Relaxed structures from a DFT study of interstitial H near the interface of Al2SiO5 on GaN(0001)

They can include metastable forms and reference structures, such as a clean host or a free molecule. Learned potentials proposed many of the starting structures, and made any amorphous part.

A periodic cell (Al30Ga75H5N75O76Si15, charge -1), relaxed in r2SCAN:
276
Lattice="11.4785 0 0 -0.4415 11.47 0 0.5053 -0.5656 23.5528" pbc="T T T"
N 3.594 0.884 0.038
N 2.689 3.867 0.041
N 0.988 10.151 0.04
N 0.453 1.655 0.058
N 8.109 5.548 0.083
N 10.263 7.845 0.051
N 7.235 8.627 0.051
N 9.373 10.872 0.085
Ga 8.45 0.724 0.505
Ga 5.373 1.509 0.497
Ga 7.561 3.741 0.549
Ga 4.457 4.564 0.578
Ga 9.912 6 0.616
Ga 6.727 6.83 0.612
Ga 3.612 7.421 0.58
Ga 0.569 8.34 0.619
Ga 5.826 9.821 0.582
Ga 2.819 10.52 0.605
Ga 2.24 2.153 0.676
Ga 10.704 3.021 0.655
Ga 1.542 5.324 0.661
Ga 8.936 9.079 0.723
Ga -0.34 11.379 0.719
H 3.076 5.88 1.195
N 8.469 0.684 2.489
N 5.394 1.446 2.485
N 7.596 3.738 2.522
N 5.852 9.888 2.547
N 2.287 2.187 2.614
N 10.681 2.967 2.605
N 4.519 4.488 2.572
N 9.818 6.035 2.581
N 6.721 6.811 2.581
N 3.637 7.612 2.613
N 0.567 8.321 2.571
N 8.949 9.095 2.645
N 2.755 10.622 2.57
N -0.347 11.372 2.641
N 1.373 5.269 2.656
Ga 6.714 0.191 3.173
Ga 3.639 0.929 3.196
Ga 8.906 2.463 3.173
Ga 5.832 3.228 3.167
Ga 2.741 4 3.192
Ga 11.117 4.754 3.24
Ga 8.039 5.527 3.179
Ga 4.938 6.292 3.174
Ga 1.894 7.045 3.23
Ga 10.282 7.808 3.225
Ga 7.155 8.59 3.206
Ga 4.086 9.363 3.21
Ga 1.004 10.101 3.23
Ga 9.349 10.893 3.225
Ga 0.528 1.697 3.251
N 6.719 0.182 5.142
N 8.92 2.459 5.139
N 5.834 3.225 5.136
N 8.043 5.523 5.147
N 4.947 6.287 5.146
N 3.628 0.93 5.164
N 0.535 1.69 5.205
N 2.742 3.982 5.166
N 11.126 4.75 5.193
N 1.865 7.061 5.192
N 10.268 7.825 5.182
N 7.155 8.591 5.166
N 4.074 9.363 5.178
N 0.986 10.115 5.188
N 9.362 10.887 5.177
Ga 11.573 -0.096 5.829
Ga 8.481 0.687 5.796
Ga 5.389 1.452 5.782
Ga 2.309 2.208 5.814
Ga 10.681 2.968 5.796
Ga 7.596 3.734 5.768
Ga 4.508 4.506 5.771
Ga 1.426 5.267 5.789
Ga 9.81 6.035 5.784
Ga 6.705 6.797 5.771
Ga 3.641 7.568 5.792
Ga 0.556 8.336 5.83
Ga 8.925 9.094 5.794
Ga 5.833 9.867 5.799
Ga 2.751 10.621 5.827
N 5.377 1.457 7.736
N 7.599 3.729 7.729
N 4.5 4.507 7.732
N 1.432 5.27 7.748
N 9.826 6.037 7.732
N 6.702 6.794 7.728
N 3.642 7.56 7.748
N 11.563 -0.102 7.802
N 8.495 0.683 7.751
N 2.301 2.198 7.791
N 10.692 2.969 7.751
N 0.565 8.354 7.79
N 8.928 9.089 7.755
N 5.827 9.866 7.756
N 2.742 10.612 7.797
Ga 6.714 0.193 8.348
Ga 8.047 5.531 8.313
Ga 3.636 0.918 8.416
Ga 0.52 1.69 8.399
Ga 8.931 2.469 8.379
Ga 5.817 3.245 8.363
Ga 2.749 4.001 8.392
Ga 11.149 4.755 8.358
Ga 4.94 6.277 8.401
Ga 1.887 7.052 8.39
Ga 10.271 7.821 8.369
Ga 7.153 8.575 8.366
Ga 4.067 9.323 8.427
Ga 9.346 10.862 8.428
Ga 0.986 10.132 8.478
N 8.069 5.544 10.242
N 6.708 0.222 10.273
N 8.943 2.484 10.342
N 5.809 3.26 10.313
N 11.164 4.748 10.315
N 1.894 7.048 10.328
N 10.303 7.808 10.309
N 7.14 8.563 10.309
N 3.634 0.908 10.391
N 0.498 1.684 10.367
N 2.737 3.999 10.367
N 4.934 6.254 10.365
N 4.067 9.292 10.383
N 9.305 10.849 10.414
N 0.975 10.163 10.499
Ga 5.399 1.461 10.938
Ga 2.283 2.199 10.89
Ga 7.593 3.789 10.852
Ga 9.828 6.034 10.856
Ga 6.712 6.773 10.895
Ga 5.84 9.878 10.898
Ga 8.435 0.707 10.968
Ga 10.694 2.999 10.98
Ga 4.496 4.502 11.048
Ga 1.43 5.294 10.962
Ga 0.579 8.314 10.95
Ga 8.905 9.01 11.015
Ga 11.482 -0.072 11.057
Ga 3.636 7.518 11.118
Ga 2.813 10.582 11.121
H 9.009 8.638 12.492
O 6.002 10.346 12.607
O 7.566 3.829 12.701
O 9.79 5.671 12.705
O 6.835 6.406 12.684
O 8.344 1.083 12.837
O 5.449 1.812 12.798
O 2.227 2.091 12.753
O 0.954 8.166 12.762
O 11.081 0.367 12.911
O 11.093 3.15 12.891
O 4.158 4.157 12.919
O 1.184 5.444 12.867
O 3.563 7.073 12.898
O 3.304 10.409 12.887
Al 7.104 2.26 13.407
Al 0.61 1.772 13.519
Al 11.137 4.826 13.491
Al 8.187 5.429 13.505
Al 3.861 2.233 13.608
Al 2.148 6.65 13.798
Al 9.498 0.182 13.894
O 8.13 10.092 14.008
Si 6.442 10.078 14.096
Si 0.545 8.814 14.188
Al 6.349 7.04 14.292
O 1.327 10.2 14.437
Si 2.87 10.781 14.38
Si 4.273 4.758 14.453
O 10.486 8.891 14.468
O 3.457 0.879 14.635
O 8.126 7.038 14.621
O 5.933 8.648 14.624
O 5.557 5.594 14.85
O 8.743 4.479 14.878
Al 8.83 8.637 14.853
O 7.098 2.399 15.075
O 4.08 3.244 15.139
O 2.947 5.51 15.104
O 1.144 7.533 15.088
O 6.462 -0.281 15.157
O 0.785 1.717 15.192
O 11.192 5.233 15.266
O 9.722 0.749 15.474
O 3.547 10.264 15.842
Si 9.758 4.744 16.029
Al 0.093 6.74 16.449
O 8.628 9.261 16.415
Al 1.054 0.805 16.573
Si 6.66 2.435 16.571
Al 5.614 -0.372 16.658
O 5.291 1.52 16.833
Al 3.611 2.405 16.763
O 10.105 3.342 16.825
O 0.757 10.561 16.87
Al 9.486 1.383 17.018
O 1.784 3.506 16.96
Al 2.789 5.049 16.98
O 9.7 6.098 16.96
O 6.601 3.894 17.201
O 2.68 0.969 17.297
O 1.465 6.179 17.425
O 11.147 8.142 17.402
Al 2.653 10.628 17.393
O 7.758 1.592 17.508
Al 0.238 3.229 17.683
O 3.89 6.593 17.688
O 6.724 6.781 17.697
O 4.01 3.883 17.76
Si 8.138 9.71 17.831
O 6.525 10.142 17.751
O 11.312 1.38 17.876
Si 0.384 9.414 17.975
O 9.352 -0.272 18.245
Al 8.433 6.727 18.241
O 2.02 9.048 18.195
O 4.203 10.81 18.215
Si 5.337 6.899 18.498
Al 2.42 7.321 18.461
Al 5.575 4.079 18.594
O 8.435 8.447 18.81
O 11.301 4.101 19.114
O 4.972 8.311 19.215
Al 5.434 10.061 19.223
O 11.231 10.192 19.203
Al 10.74 0.149 19.261
O 8.826 5.297 19.277
Al 7.545 1.711 19.377
O 9.167 2.526 19.394
O 5.42 5.591 19.527
O 6.219 2.808 19.615
Si 9.765 4.069 19.658
O 7.05 0.074 19.956
O 2.041 6.955 20.057
O 10.675 0.884 20.911
O 5.345 10.008 21.093
O 1.736 -0.384 21.29
O 7.674 1.952 21.332
O 1.404 2.563 21.283
O 10.128 3.758 21.279
O 2.316 4.737 21.313
O 9.362 7.364 21.282
O 6.365 7.525 21.322
O 8.04 9.897 21.339
O 4.62 2.651 21.369
O 11.6 5.965 21.392
O 0.241 8.625 21.448
O 2.94 9.048 21.36
Si 6.251 2.94 21.51
O 6.75 4.469 21.458
Al 5.728 5.88 21.5
Si 2.473 6.37 21.486
O 4.095 6.668 21.455
Si 6.736 10.818 21.485
Al 9.439 2.115 21.567
Al 0.461 4.241 21.611
Al 4.611 8.43 21.593
Al 7.92 8.183 21.707
Al 0.833 0.986 21.756
Al 3.042 3.196 21.766
Si 10.848 7.3 21.837
Si 1.52 9.58 21.816
H 4.045 0.316 22.571
H 8.573 4.995 22.615
H 9.884 10.231 22.619
N 2.249 6.607 23.244
N 7.164 -0.339 23.263
N 6.304 2.705 23.411
N 9.468 1.933 23.453
N 11.746 4.182 23.544
N 5.558 5.729 23.468
N 4.618 8.687 23.533

A periodic cell (Al30Ga75H5N75O76Si15, net moment 1 μB), relaxed in r2SCAN:
276
Lattice="11.4785 0 0 -0.4415 11.47 0 0.5053 -0.5656 23.5528" pbc="T T T"
N 3.595 0.909 0
N 0.468 1.644 0.033
N 2.639 3.915 0.022
N 10.279 7.834 0.046
N 7.227 8.58 0.029
N 0.998 10.121 0.032
N 8.083 5.53 0.07
N 9.377 10.85 0.066
Ga 8.456 0.691 0.515
Ga 5.398 1.471 0.469
Ga 3.637 7.496 0.536
Ga 7.586 3.722 0.562
Ga 1.396 5.284 0.609
Ga 9.88 5.995 0.6
Ga 6.699 6.794 0.615
Ga 0.581 8.316 0.646
Ga 5.848 9.81 0.568
Ga 2.822 10.528 0.594
Ga 2.236 2.153 0.679
Ga 10.707 2.991 0.657
Ga 8.929 9.059 0.717
Ga -0.337 11.36 0.711
H 4.498 4.624 1.789
N 8.471 0.676 2.486
N 5.397 1.454 2.451
N 7.59 3.734 2.515
N 3.622 7.547 2.526
N 5.845 9.873 2.526
N 2.759 10.614 2.548
N 2.291 2.186 2.601
N 10.697 2.973 2.593
N 1.423 5.284 2.56
N 9.824 6.031 2.558
N 6.715 6.803 2.573
N 0.566 8.32 2.578
N 8.948 9.089 2.631
N -0.345 11.368 2.626
N 4.503 4.51 2.794
Ga 6.714 0.179 3.171
Ga 3.647 0.92 3.199
Ga 8.917 2.457 3.18
Ga 5.869 3.186 3.215
Ga 11.135 4.764 3.223
Ga 8.046 5.524 3.191
Ga 1.884 7.052 3.236
Ga 10.277 7.808 3.234
Ga 7.162 8.592 3.212
Ga 4.078 9.339 3.184
Ga 1.004 10.105 3.238
Ga 9.353 10.886 3.233
Ga 0.526 1.684 3.259
Ga 2.684 3.974 3.252
Ga 4.964 6.355 3.26
N 6.72 0.182 5.131
N 8.927 2.463 5.134
N 8.049 5.526 5.145
N 4.072 9.35 5.145
N 3.634 0.932 5.155
N 0.541 1.69 5.2
N 5.84 3.224 5.153
N 2.733 3.985 5.187
N 11.146 4.759 5.165
N 4.953 6.305 5.186
N 1.873 7.059 5.181
N 10.272 7.827 5.179
N 7.161 8.593 5.162
N 0.991 10.118 5.184
N 9.368 10.888 5.175
Ga 11.575 -0.094 5.843
Ga 8.485 0.688 5.801
Ga 5.393 1.446 5.8
Ga 2.31 2.199 5.836
Ga 10.691 2.975 5.799
Ga 7.608 3.738 5.787
Ga 4.511 4.51 5.797
Ga 1.426 5.277 5.821
Ga 9.82 6.039 5.79
Ga 6.723 6.807 5.801
Ga 3.637 7.579 5.827
Ga 0.558 8.341 5.837
Ga 8.93 9.099 5.808
Ga 5.832 9.866 5.798
Ga 2.756 10.619 5.829
N 5.383 1.463 7.742
N 10.7 2.981 7.749
N 7.606 3.74 7.736
N 4.504 4.517 7.742
N 9.834 6.045 7.732
N 6.71 6.806 7.742
N 11.568 -0.093 7.808
N 8.499 0.691 7.751
N 2.305 2.205 7.798
N 1.436 5.284 7.763
N 3.644 7.573 7.765
N 0.569 8.363 7.791
N 8.934 9.099 7.761
N 5.828 9.873 7.753
N 2.748 10.619 7.794
Ga 8.057 5.541 8.326
Ga 6.721 0.199 8.36
Ga 3.641 0.924 8.425
Ga 0.523 1.698 8.413
Ga 8.939 2.475 8.387
Ga 5.825 3.252 8.372
Ga 2.753 4.008 8.406
Ga 11.152 4.764 8.373
Ga 4.947 6.289 8.416
Ga 1.889 7.068 8.412
Ga 10.277 7.832 8.381
Ga 7.159 8.59 8.38
Ga 4.072 9.338 8.445
Ga 9.351 10.873 8.442
Ga 0.991 10.143 8.491
N 6.715 0.234 10.285
N 8.95 2.497 10.35
N 5.818 3.273 10.316
N 11.171 4.765 10.325
N 8.077 5.561 10.25
N 1.902 7.067 10.344
N 10.311 7.826 10.322
N 7.149 8.58 10.318
N 3.638 0.923 10.392
N 0.503 1.698 10.379
N 2.745 4.013 10.373
N 4.943 6.27 10.373
N 4.075 9.312 10.398
N 9.311 10.867 10.425
N 0.981 10.179 10.514
Ga 5.402 1.475 10.94
Ga 2.289 2.213 10.896
Ga 7.601 3.805 10.853
Ga 9.834 6.052 10.863
Ga 6.72 6.792 10.903
Ga 5.849 9.893 10.914
Ga 8.442 0.722 10.987
Ga 10.699 3.015 10.989
Ga 4.506 4.517 11.047
Ga 1.441 5.31 10.967
Ga 0.586 8.332 10.969
Ga 8.912 9.03 11.031
Ga 11.484 -0.056 11.077
Ga 3.648 7.536 11.128
Ga 2.819 10.604 11.131
H 9.016 8.684 12.516
O 6.036 10.342 12.626
O 7.568 3.86 12.701
O 9.796 5.7 12.712
O 6.846 6.443 12.696
O 5.447 1.833 12.798
O 2.238 2.112 12.762
O 0.973 8.193 12.787
O 11.076 0.398 12.935
O 8.345 1.111 12.858
O 11.106 3.181 12.898
O 4.171 4.188 12.918
O 1.203 5.48 12.868
O 3.585 7.11 12.913
O 3.331 10.487 12.898
Al 7.1 2.291 13.399
Al 0.617 1.8 13.521
Al 11.155 4.861 13.476
Al 8.19 5.457 13.505
Al 3.87 2.273 13.609
Al 2.155 6.701 13.795
Al 9.5 0.234 13.938
Si 6.46 10.105 14.123
O 8.148 10.134 14.061
Si 0.562 8.858 14.207
Al 6.364 7.077 14.304
Si 4.285 4.8 14.444
O 1.334 10.258 14.428
Si 2.879 10.839 14.386
O 10.506 8.913 14.509
O 8.14 7.071 14.636
O 3.462 0.938 14.675
O 5.956 8.681 14.674
O 8.735 4.502 14.883
O 5.567 5.63 14.862
Al 8.844 8.669 14.884
O 7.055 2.452 15.064
O 4.09 3.291 15.141
O 2.957 5.548 15.097
O 1.174 7.587 15.116
O 6.462 -0.246 15.169
O 0.786 1.734 15.196
O 11.203 5.281 15.247
O 9.718 0.811 15.524
O 3.545 10.296 15.846
Si 9.774 4.791 16.002
Al 0.105 6.773 16.441
Al 1.015 0.773 16.548
O 8.665 9.273 16.463
Si 6.615 2.426 16.554
Al 5.599 -0.355 16.657
Al 3.553 2.403 16.716
O 5.243 1.53 16.832
O 10.146 3.395 16.799
O 1.811 3.514 16.902
Al 2.801 5.061 16.945
O 9.709 6.137 16.939
O 0.736 10.533 16.855
Al 9.475 1.522 17.044
O 6.604 3.863 17.247
O 2.636 0.965 17.301
O 1.472 6.175 17.412
Al 2.641 10.643 17.39
O 7.698 1.538 17.462
O 11.161 8.123 17.473
Al 0.281 3.235 17.644
O 3.895 6.591 17.672
O 6.726 6.782 17.687
O 3.986 3.866 17.775
O 6.52 10.13 17.774
O 11.32 1.394 17.862
Si 8.14 9.718 17.869
Si 0.388 9.419 17.996
Al 8.445 6.738 18.212
O 2.03 9.062 18.205
O 4.193 10.818 18.222
O 9.313 -0.266 18.325
Al 2.415 7.326 18.435
Si 5.336 6.894 18.47
Al 5.538 4.045 18.588
O 8.419 8.435 18.839
O 9.206 2.519 19.134
O 11.351 4.094 19.105
Al 10.745 0.177 19.233
O 8.847 5.28 19.218
O 4.953 8.284 19.232
Al 5.414 10.043 19.208
O 11.256 10.231 19.215
Al 7.599 1.67 19.314
Si 9.773 4.033 19.549
O 5.422 5.573 19.51
O 6.207 2.755 19.648
O 7.032 0.1 19.994
O 2.045 6.957 20.036
O 10.701 0.894 20.902
O 5.329 9.991 21.072
O 7.832 2.047 21.207
O 1.421 2.529 21.216
O 10.115 3.725 21.184
O 1.802 -0.394 21.29
O 2.246 4.744 21.267
O 9.364 7.312 21.279
O 6.347 7.508 21.309
O 8.029 9.852 21.32
Si 6.433 3.02 21.376
O 4.696 3.222 21.449
O 6.903 4.559 21.428
Al 5.723 5.868 21.381
O 11.666 6.005 21.417
O 0.221 8.643 21.441
O 2.922 8.97 21.373
Al 0.413 4.244 21.501
Si 2.44 6.364 21.468
O 4.073 6.63 21.455
Al 4.614 8.402 21.538
Si 6.733 10.777 21.468
Al 9.526 2.094 21.634
Al 0.863 0.958 21.731
Al 2.971 3.239 21.706
Al 7.92 8.141 21.68
Si 10.846 7.312 21.837
Si 1.523 9.562 21.812
H 4.022 0.292 22.534
H 8.532 4.979 22.602
H 9.883 10.212 22.599
N 7.178 -0.357 23.235
N 6.39 2.631 23.273
N 2.315 6.505 23.338
Ga 4.966 3.886 23.418
N 9.477 1.907 23.478
N 11.68 4.146 23.464
N 5.482 5.686 23.462
N 4.633 8.7 23.492

A periodic cell (Al30Ga75H5N75O76Si15, net moment 1 μB), relaxed in r2SCAN:
276
Lattice="11.4785 0 0 -0.4415 11.47 0 0.5053 -0.5656 23.5528" pbc="T T T"
N 3.596 0.914 0.022
N 0.421 1.623 0.024
N 10.297 7.845 0.049
N 7.262 8.65 0.016
N 1.007 10.128 0.026
N 8.094 5.561 0.075
N 9.377 10.866 0.059
Ga 8.459 0.718 0.499
Ga 5.388 1.496 0.523
Ga 10.691 2.996 0.635
Ga 7.642 3.722 0.556
Ga 1.416 5.302 0.61
Ga 9.904 6.003 0.605
Ga 6.778 6.903 0.628
Ga 3.65 7.551 0.552
Ga 0.601 8.322 0.648
Ga 5.856 9.852 0.562
Ga 2.831 10.541 0.593
Ga 2.17 2.061 0.688
Ga 8.958 9.088 0.721
Ga -0.346 11.346 0.712
Ga 4.937 4.699 0.751
N 8.486 0.688 2.478
N 5.409 1.449 2.489
N 7.617 3.743 2.516
N 1.458 5.284 2.549
N 3.636 7.562 2.535
N 5.862 9.881 2.526
N 2.771 10.615 2.55
N 2.302 2.181 2.595
N 10.707 2.976 2.578
N 4.555 4.518 2.587
N 9.851 6.035 2.559
N 6.749 6.819 2.58
N 0.583 8.324 2.578
N 8.967 9.098 2.634
N -0.33 11.371 2.627
Ga 6.734 0.184 3.179
Ga 3.657 0.918 3.208
Ga 8.933 2.462 3.184
Ga 5.872 3.206 3.208
Ga 2.763 3.985 3.184
Ga 11.165 4.76 3.212
Ga 8.073 5.53 3.193
Ga 4.975 6.333 3.228
Ga 1.903 7.055 3.234
Ga 10.294 7.813 3.235
Ga 7.179 8.606 3.222
Ga 4.096 9.347 3.19
Ga 1.019 10.108 3.24
Ga 9.366 10.896 3.234
Ga 0.536 1.692 3.26
N 6.737 0.18 5.138
N 8.943 2.462 5.136
N 5.855 3.228 5.144
N 2.767 3.986 5.139
N 8.068 5.525 5.146
N 4.089 9.35 5.149
N 3.647 0.929 5.159
N 0.556 1.692 5.198
N 11.167 4.756 5.155
N 4.969 6.296 5.16
N 1.888 7.057 5.176
N 10.287 7.826 5.178
N 7.176 8.595 5.167
N 1.005 10.116 5.185
N 9.383 10.888 5.176
Ga 11.591 -0.095 5.841
Ga 8.501 0.688 5.804
Ga 5.408 1.448 5.794
Ga 2.329 2.208 5.819
Ga 10.707 2.976 5.797
Ga 7.623 3.738 5.784
Ga 4.527 4.509 5.787
Ga 1.453 5.267 5.801
Ga 9.841 6.035 5.786
Ga 6.736 6.803 5.791
Ga 3.655 7.573 5.816
Ga 0.574 8.337 5.836
Ga 8.946 9.098 5.809
Ga 5.846 9.866 5.803
Ga 2.77 10.617 5.831
N 5.394 1.46 7.738
N 10.711 2.976 7.746
N 7.616 3.734 7.734
N 4.515 4.511 7.735
N 1.451 5.273 7.748
N 9.848 6.037 7.729
N 6.72 6.797 7.736
N 11.581 -0.099 7.806
N 8.511 0.686 7.753
N 2.318 2.204 7.787
N 3.657 7.564 7.757
N 0.583 8.354 7.789
N 8.946 9.091 7.761
N 5.839 9.867 7.756
N 2.76 10.613 7.795
Ga 8.068 5.534 8.323
Ga 6.73 0.195 8.356
Ga 3.652 0.92 8.421
Ga 0.537 1.694 8.405
Ga 8.951 2.472 8.384
Ga 5.835 3.247 8.372
Ga 2.765 4.002 8.405
Ga 11.167 4.758 8.369
Ga 4.957 6.281 8.413
Ga 1.902 7.055 8.405
Ga 10.29 7.822 8.378
Ga 7.17 8.581 8.377
Ga 4.082 9.328 8.443
Ga 9.363 10.865 8.438
Ga 1.004 10.134 8.486
N 6.721 0.225 10.279
N 8.959 2.489 10.346
N 5.824 3.264 10.32
N 11.178 4.753 10.322
N 8.085 5.549 10.25
N 1.909 7.051 10.341
N 10.32 7.811 10.318
N 7.156 8.567 10.318
N 3.647 0.912 10.393
N 0.512 1.689 10.372
N 2.751 4.002 10.376
N 4.947 6.258 10.372
N 4.08 9.297 10.397
N 9.32 10.853 10.421
N 0.991 10.166 10.506
Ga 5.411 1.464 10.944
Ga 2.296 2.201 10.897
Ga 7.608 3.793 10.858
Ga 9.842 6.038 10.867
Ga 6.726 6.777 10.901
Ga 5.855 9.883 10.907
Ga 8.449 0.713 10.969
Ga 10.708 3.004 10.987
Ga 1.444 5.297 10.973
Ga 0.595 8.32 10.96
Ga 8.922 9.014 11.022
Ga 11.497 -0.068 11.062
Ga 4.51 4.506 11.055
Ga 3.653 7.521 11.13
Ga 2.826 10.591 11.129
H 9.022 8.645 12.503
O 6.007 10.349 12.619
O 7.576 3.832 12.708
O 9.795 5.676 12.718
O 6.833 6.404 12.69
O 8.349 1.087 12.84
O 5.454 1.818 12.808
O 2.238 2.089 12.763
O 0.974 8.181 12.78
O 11.091 0.373 12.92
O 11.104 3.159 12.9
O 4.162 4.165 12.929
O 1.189 5.459 12.877
O 3.579 7.079 12.914
O 3.308 10.454 12.903
Al 7.111 2.263 13.408
Al 0.618 1.78 13.525
Al 11.145 4.834 13.498
Al 8.189 5.43 13.511
Al 3.869 2.248 13.611
Al 2.147 6.675 13.796
Al 9.507 0.186 13.886
O 8.137 10.1 14.025
Si 6.449 10.085 14.106
Si 0.554 8.834 14.201
Al 6.348 7.048 14.291
Si 2.87 10.811 14.394
Si 4.269 4.777 14.457
O 10.494 8.898 14.491
O 1.33 10.222 14.459
O 8.127 7.037 14.623
O 5.944 8.656 14.643
O 3.465 0.91 14.676
Al 8.832 8.635 14.846
O 8.734 4.482 14.897
O 5.549 5.611 14.868
O 7.106 2.405 15.08
O 4.084 3.262 15.149
O 2.935 5.516 15.112
O 1.155 7.554 15.103
O 6.468 -0.271 15.166
O 0.787 1.738 15.201
O 11.182 5.252 15.277
O 9.726 0.76 15.468
O 3.545 10.284 15.859
Si 9.75 4.765 16.039
Al 0.088 6.764 16.439
O 8.613 9.21 16.43
Al 1.052 0.843 16.589
Si 6.663 2.446 16.569
Al 5.599 -0.375 16.65
Al 3.63 2.393 16.74
O 5.302 1.526 16.848
O 10.085 3.38 16.879
O 0.747 10.595 16.893
Al 9.481 1.383 17.004
O 1.735 3.527 16.993
Al 2.754 5.045 16.964
O 9.686 6.121 16.969
O 6.597 3.898 17.219
O 2.677 0.993 17.321
O 1.449 6.19 17.431
O 11.144 8.157 17.41
Al 2.642 10.65 17.404
O 7.765 1.618 17.524
Al 11.687 3.256 17.735
O 3.882 6.62 17.687
O 6.697 6.806 17.707
O 3.986 3.885 17.754
Si 8.124 9.703 17.829
O 6.511 10.132 17.751
O 11.285 1.401 17.896
Si 0.376 9.431 17.979
O 9.341 -0.278 18.221
Al 8.414 6.755 18.216
O 2.011 9.066 18.203
O 4.196 10.822 18.225
Al 2.405 7.336 18.444
Si 5.312 6.917 18.503
Al 5.545 4.094 18.579
O 8.414 8.457 18.84
Al 10.717 0.141 19.242
O 11.281 4.118 19.198
Al 5.43 10.074 19.216
O 11.219 10.193 19.218
O 8.779 5.325 19.271
O 4.954 8.312 19.275
Al 7.51 1.729 19.368
O 9.126 2.554 19.457
O 5.393 5.599 19.534
O 6.17 2.827 19.64
Si 9.709 4.105 19.67
O 7.064 0.088 19.945
O 2.08 6.96 20.051
O 10.633 0.878 20.892
O 5.348 10.03 21.08
O 1.334 2.533 21.199
O 1.752 -0.374 21.283
O 7.628 1.964 21.346
O 10.063 3.824 21.3
O 2.306 4.707 21.258
O 9.393 7.319 21.284
O 6.37 7.514 21.321
O 2.939 9.039 21.349
O 8.042 9.893 21.324
O 4.587 2.635 21.438
O 0.263 6.018 21.446
O 0.244 8.645 21.436
Al 9.407 2.135 21.519
Si 6.226 2.944 21.489
Al 0.414 4.233 21.514
O 6.698 4.479 21.5
Al 5.699 5.891 21.462
Si 2.442 6.333 21.479
O 4.072 6.66 21.498
Al 4.617 8.436 21.517
Si 6.745 10.825 21.47
Al 2.96 3.139 21.63
Al 0.783 0.958 21.725
Al 7.944 8.173 21.661
Si 10.878 7.319 21.844
Si 1.531 9.588 21.803
H 4.06 0.341 22.554
H 8.563 5.005 22.607
H 9.884 10.225 22.593
N 7.172 -0.323 23.246
N 9.475 1.922 23.411
N 6.329 2.706 23.428
N 2.337 6.501 23.35
N 3.01 3.246 23.511
H 4.024 3.166 23.496
N 11.707 4.155 23.477
N 5.542 5.795 23.515
N 4.643 8.735 23.482
